DFT results

[LDA] In2SeS, two-dimensional (2D) nanosheet: calculated E_gap = 1.81 eV
[GGA-PBEsol] germanium monoselenide, two-dimensional (2D) nanosheet: calculated E_gap = 0.87 eV